r2SCAN gives cubic EuRh3C (Pm-3m) an E_f of -0.28 eV/atom.